First-principles data

[transition-state theory on HSE06-D3(BJ)//r2SCAN+rVV10] methyl-functionalized amorphous SiO2 (model of SiOCH) with 2.8 Si-CH3/nm² and 1.4 OH/nm², reaction O-H* + RuCp2 → O-Ru(C5H5)* + CpH (RuCp2 = bis(cyclopentadienyl)ruthenium) at a full inhibitor layer of butylphosphonic acid (bound by BuPO3H2 + OH* → PC4H10O3* + H2O; 0.7 per nm²), lateral cell area 1.45 nm², under 10 Pa of gas (remark: not checked against measurements; one patch of a glass that a learned potential made; the slab may have a lower form; with estimated vibrations): log10(r_net / s⁻¹) per site at 150 °C, competing reactions neglected = -26.0, log10(r_net / s⁻¹) per site at 250 °C, competing reactions neglected = -20.2, log10(r_net / s⁻¹) per site at 350 °C, competing reactions neglected = -16.3
[DFT (r2SCAN)] a-InGaZnO4 (low density, 5.24 g/cc), Zn atom (bonded to 4 O; 2.69 Å from the defect) at interstitial H (charge +1; as a hydroxyl; nearest metals Ga at 2.4 Å, Zn at 2.7 Å, Zn at 2.9 Å, Zn at 2.9 Å and Ga at 3.1 Å) (remark: not checked against measurements; a learned potential made the glass; without the cell's charged background, about 0.2 eV higher per unit of positive charge; with the core hole its sign may differ): Zn 1s XPS binding energy shift (initial-state approximation) referenced to the mean of all Zn sites in the defect-free film = -0.14 eV, change in the atom's initial-state Zn 1s binding energy on introducing the defect = 0.25 eV
[PW6B95-D3(BJ)//ωB97X-D3(BJ)] metathesis reaction MoO2I2 + Si2H6 → MoH(O)2I + SiH3SiH2I in the gas phase (remark: not checked against measurements): 298 K activation enthalpy for the singlet channel measured from the separated-reactant asymptote = 101.9 kJ/mol
[r2SCAN+rVV10] clean RuAl(110), surface Al atom (bonded to 6 Ru and 2 Al, and to Cl and Mo of the adsorbate; level with the adsorbate-free surface's top heavy atom) beside reacted MoCl5 (split into Cl4Mo (on Al and Ru) and Cl (on Al and Ru)), adsorption density 1.00 nm⁻² (remark: other products may be lower): shortest Al–Ru bond length = 2.52 Å, maximum bond distance r_max(Al–Ru) = 2.65 Å, minimum Al–Al bond length = 2.92 Å, largest bond length d(Al–Al) = 2.94 Å, distance from surface Al to the bonded Cl atom of the adsorbate = 2.62 Å, distance from surface Al to the bonded Mo atom of the adsorbate = 3.13 Å
[optB86b-vdW on r2SCAN geometries] TiSi2 (Fddd), Co migration by the vacancy mechanism, on Ti's site, paired with a vacancy of Ti, axes a < b < c, rich limits set by the pure elements or spontaneous vacancies, ignoring other compounds (remark: the same calculation in r2SCAN missed its lab check; a structure wasn't relaxed in its final electronic state; an upper bound; diffusion in real samples may be far faster): Q with thermal equilibrium vacancies (Ti-rich limit) = 7.59 eV, Q with thermal equilibrium vacancies (Si-rich limit) = 5.94 eV
[r2SCAN+rVV10] O2 on the bare TiN(100) surface, not dissociated, surface concentration 0.86E14 cm-2: shortest bond from adsorbate O to surface Ti = 1.91 Å, maximum adsorption-induced O–O bond length change = 0.208 Å
[r2SCAN+rVV10] perovskite SrTiO3 with 4 Sr replaced by Ca in a supercell of 8 formula units, (001) layer, ε_biaxial = +1%, one quasi-random configuration, SG Pm, pseudocubic setting with a ≤ b (remark: not checked against measurements; the perovskite cell's tilts and polarity may come from its cation order; for one orientation of the dopants; omits the quantum motion that keeps real SrTiO3 non-polar; includes local shifts around the defects): average a-axis polar displacement of titanium atoms = 0.153 Å, site-averaged Ti polar displacement δ_b = 0.063 Å, mean polar displacement Δ_Ti along c = 0.000 Å
[DFT (PBEsol)] L12 Pt3Sn (Pm-3m), r2SCAN structure (remark: the lattice has imaginary phonons at 295 K in one or more functionals): average Fermi velocity = 3.41 ×10⁵ m/s
[r2SCAN+rVV10] a free-standing (110) film of 8 cation layers cut from monoclinic (P21/c) ZrO2, with 1 × (O replaced by NH) on each face per 39 Å² cell (remark: not checked against measurements): mean metal–ligand bond length of surface NH species attached to 3 metal centres = 2.23 Å, average q_Bader of surface NH bound to 3 cations = -1.21 e, avg. bond length of surface O (CN = 2) = 1.99 Å, average Bader charge of 2-fold coordinated surface O = -1.25 e, avg. bond length of surface O (CN = 3) = 2.11 Å, average Bader charge of 3-fold coordinated surface O = -1.32 e
[LAK on r2SCAN geometries] amorphous In-Ga mixed oxide with a molar In-to-Ga ratio of 1:1, O atom (bonded to 1 In and 2 Ga at 1.83 to 2.05 Å), defect-free, melt-quenched sample 4 (remark: such values missed their lab check; a learned potential made the glass): ¹⁷O quadrupole coupling constant (C_Q) = 5.50 MHz
[optB88-vdW//r2SCAN+rVV10] clean Mo(110), reaction Mo(NtBu)2(NMe2)2 → Mo(NtBu)(NMe2)2* + NtBu* (Mo(NtBu)2(NMe2)2 = bis(tert-butylimido)bis(dimethylamido)molybdenum) at a full inhibitor layer of ethanol (bound by EtOH → C2H5O* + ½ H2; 5.9 per nm²), less one molecule per cell,, in-plane cell area 1.54 nm² (remark: not checked against measurements; a higher saddle may lie on the way; a lower path may exist; from a constrained structure, not a true saddle; the reference layer relaxed to a lower form): apparent activation energy relative to the separated reactants = 3.13 eV, activation energy E_a referenced to the adsorbed state = 4.11 eV, ΔE_TS = E_TS(with inhibitor) − E_TS(without inhibitor), best site on each surface = 7.35 eV
[binary-encounter-Bethe (BEB) theory on Hartree-Fock orbitals with an ωB97M-V threshold] gaseous Hthd, name: 2,2,6,6-tetramethyl-3,5-heptanedione (enol) (remark: not checked against measurements): electron collisional ionisation rate coefficient in a Maxwellian plasma with kT_e = 2 eV = 4.4e-16 m³/s, electron collisional ionisation rate coefficient in a Maxwellian plasma with kT_e = 3 eV = 3.8e-15 m³/s, electron collisional ionisation rate coefficient in a Maxwellian plasma with kT_e = 5 eV = 2.8e-14 m³/s, electron collisional ionisation rate coefficient in a Maxwellian plasma with kT_e = 10 eV = 1.7e-13 m³/s
[binary-encounter-Bethe (BEB) theory on Hartree-Fock orbitals with an ωB97M-V threshold] gaseous WHCl3, name: trichlorohydridotungsten (remark: not checked against measurements; Hartree-Fock's electronic state may differ from DFT's): maximum total electron ionization cross section σ_max = 13.9 Å², electron energy E_max at peak ionization cross section = 72 eV
[rev-vdW-DF2//r2SCAN+rVV10] amorphous Ta2O5 with 4.7 OH per nm², reaction Hacac → acac* + H* (by O-H scission; Hacac = acetylacetone (enol)), 1.27 nm² cell (remark: not checked against measurements; one patch of a glass that a learned potential made; the product is barely a minimum; the slab has a lower form): ΔE_r for forming the adsorbed products from the non-interacting reactants = -0.99 eV
[r2SCAN ΔSCF] wurtzite ZnO (P63mc), Ag on Zn's site next to a vacancy of O, charge +1, atom: Ag with 3 O at 2.28 Å, part of the defect (remark: such values missed their lab check, which had only other elements): Ag 3d binding energy minus that of silver substituting for zinc in charge state -1 = 1.88 eV, initial-state Ag 3d binding-energy shift with respect to the Ag_Zn defect with charge -1 = 2.28 eV, Ag 3d XPS shift due to final-state effects (referenced to silver substituting for zinc in the -1 charge state) = -0.40 eV
[HISS] β-Si3N4, carbon substituting for nitrogen, N site, CN = 3 (Si), d_avg = 1.74 Å, M = 1 μB (q = 0), 0 μB (q = -1), metastable at q = 0 (remark: such barriers missed their lab check, and real ones can be far lower): Marcus barrier for hole capture in charge state -1 = 0.85 eV
[scalar-relativistic LDA] single gas-phase pair of neutral Li and Mg atoms, lowest-lying state found, central collision (b = 0), energy in the centre-of-mass frame (remark: not checked against measurements): r_min(E = 1000 eV) = 0.189 Å, r_min(E = 3000 eV) = 0.0979 Å
[transition-state theory on optB88-vdW//r2SCAN+rVV10] Cu(100), with half a layer of Cl in fourfold hollows (c(2×2)), reaction Cl* + H2 → H* + HCl, 1.01 nm² cell, gas at 10 Pa (remark: r2SCAN+rVV10 missed its lab check on barriers): log10(r_net / s⁻¹) per site at 150 °C, competing reactions neglected = -13.5, log10(r_net / s⁻¹) per site at 250 °C, competing reactions neglected = -10.4, log10(r_net / s⁻¹) per site at 350 °C, competing reactions neglected = -8.3, log10(r_net / s⁻¹) per site at 450 °C, competing reactions neglected = -6.8
[RPBE] L12 PdCu3 (Pm-3m) (remark: not checked against measurements): (ħω_p)² = 45.4 eV²
[transition-state theory on r2SCAN+rVV10] non-crystalline Al2O3 with 7.2 surface OH groups per square nanometer, reaction O-[C4H12NSi]* + MoF6 → O-MoF5* + [C4H12NSi]F at a full inhibitor layer of bis(dimethylamino)dimethylsilane (bound by SiMe2(NMe2)2 + H* → SiC4H12N* + C2H7N; 1.8 per nm²), less one molecule per cell,, lateral cell area 1.11 nm², under 10 Pa of gas (remark: not checked against measurements; from a constrained structure, not a true saddle; one patch of a glass that a learned potential made; the slab has a lower form; with estimated vibrations): log10(A / s⁻¹) for the reaction from the adsorbed state at 400 °C = 13.2, base-10 logarithm of the unimolecular rate constant from the adsorbed state in s⁻¹ at 400 °C = 5.5
[RPBE//rev-vdW-DF2] surface reaction CH2C(CH2)CH2O(ads) + O(ads) → CH2C(CH2)CHO(ads) + OH(ads) on Ru(0001) (remark: not checked against measurements): energy of reaction with all species adsorbed separately = 0.23 eV
[PBEsol on r2SCAN geometries] lanthanum interstitial in amorphous SiOCN with 11% hydrogen, ensemble mean over amorphous models, lowest-energy site in each (remark: not checked against measurements; the glass is a bond-switching model): (3+/+) CTL above the VBM = 0.69 eV
[RPBE//rev-vdW-DF2] the reaction HN(CH3)2* → N(CH3)2* + H* on Co/Si-terminated CoSi(100) (remark: not checked against measurements): energy of reaction with all species adsorbed separately = 0.28 eV
[hybrid DFT (HSE06)] Pt2Te3 (R-3m), cell and coordinates from the r²SCAN meta-GGA (remark: without dispersion, so weakly bound layers or chains may lie too far apart): (ρ₀λ)_a, constant mean free path = 23.9 ×10⁻¹⁶ Ω m², product of bulk resistivity and electron mean free path for current along c, with constant mean free path = 99.8 ×10⁻¹⁶ Ω m², ρ·λ (constant-MFP model, with ρ taken as 3/Tr σ) = 32.0 ×10⁻¹⁶ Ω m²
[optB88-vdW//rev-vdW-DF2] Al(CH3)F2(ads) on NiAl(110) with Al/Ni termination (remark: the same calculation in rev-vdW-DF2 missed its lab check on binding energies): G_ads (harmonic), 10 Pa, 200 °C = -0.46 eV, G_ads (harmonic), 10 Pa, 300 °C = -0.20 eV, G_ads (harmonic), 10 Pa, 400 °C = 0.07 eV
[PBE0-D3(BJ)//ωB97X-D3(BJ)] gas-phase dissociative electron attachment e⁻ + GaMe2(dmae) → GaMe(dmae) + CH3⁻, dmae: 2-dimethylaminoethoxo (remark: not checked against measurements): thermochemical threshold E_th(0 K) = 3.26 eV
[r2SCAN with a full core hole] non-crystalline In–Ga–Zn oxide with [In]:[Ga]:[Zn] = 5:1:3, O atom (neighbours Zn at 2.00 Å (which has 4 O), In at 2.17 Å (6 O), In at 2.17 Å (5 O), In at 2.20 Å (5 O); 2.75 Å from the defect) at an O vacancy (charge +2; the missing O was bonded to 3 In and 1 Zn; nearest metals In at 2.3 Å, In at 2.3 Å, Zn at 2.6 Å, In at 2.6 Å and In at 3.7 Å), broadening of 1 eV, energy axis shifted so the ZnO peak matches experiment (remark: not checked against measurements; a learned potential made the glass): oxygen K-edge photoabsorption cross section at peak 1 of 4 = 0.69 Mb, σ_peak (O K-edge, 2nd of 4 peaks) = 0.64 Mb, peak absorption cross section σ_peak at the oxygen K edge (3rd peak out of 4) = 0.85 Mb, O K-edge XAS intensity at the top of peak 4 of 4 (as a cross section) = 0.58 Mb
[rev-vdW-DF2] Nb overlayer of adatoms on Si-terminated NbSi2(10-12), slab cell with a surface area of 1.53 nm² (remark: not checked against measurements; the surface itself rearranges; lies above a mixture of thinner and denser layers in rev-vdW-DF2; may be far too high, as forms that rebuild the surface were set aside): E_form per adsorbate (mean, 3.9 nm⁻², μ_Nb = bulk Nb) = 0.26 eV, E_form per adsorbate (mean, 9.1 nm⁻², μ_Nb = bulk Nb) = 0.31 eV, E_form per adsorbate (mean, 10.4 nm⁻², μ_Nb = bulk Nb) = 0.33 eV, E_form per adsorbate (mean, 14.3 nm⁻², μ_Nb = bulk Nb) = 0.30 eV
[LAK ΔSCF on r2SCAN geometries] non-crystalline In–Ga–Zn oxide with [In]:[Ga]:[Zn] = 4:1:1, defect-free, melt-quenched sample 2 (remark: such values missed their lab check; a learned potential made the glass): offset of the average oxygen 1s minus indium 3d binding-energy difference from the crystalline In2O3 value = 0.14 eV, shift of the average ΔBE (O 1s − Ga 2p) from its value in crystalline β-Ga2O3 = -0.27 eV, offset of the average oxygen 1s minus zinc 2p binding-energy difference from the crystalline ZnO value = -0.42 eV
[transition-state theory on r2SCAN+rVV10] amorphous-phase Si2N2O, one H2 molecule (remark: not checked against measurements; a learned potential made the glass; uncertain by an order of magnitude or more; a real film may be far more permeable): log10 permeability in mol/(m s Pa) at 25 °C (dilute-gas limit, median of 5 cells) = -35.4, log10 permeability in mol/(m s Pa) at 200 °C (dilute-gas limit, median of 5 cells) = -27.3, log10 permeability in mol/(m s Pa) at 400 °C (dilute-gas limit, median of 5 cells) = -23.2, log10 permeability in mol/(m s Pa) at 900 °C (dilute-gas limit, median of 5 cells) = -19.0
[RPBE + defect scattering theory] Al5Mo (R-3c), molybdenum antisite on the aluminum site, aluminum site at Wyckoff position 18e (remark: not checked against measurements): direction-averaged residual resistivity per atomic percent in the dilute limit = 100 μΩ cm per at.%
[PBEsol ΔSCF on r2SCAN+rVV10 geometries] gaseous trimethoxy(methyl)silane (SiMe(OMe)3), C atom (bonded to 3 H and Si), free molecule: carbon 1s ionisation energy referred to the vacuum level and calibrated against one measured line = 290.12 eV, C 1s binding energy shift relative to C bonded to 4 H in gas-phase CH4 = -0.72 eV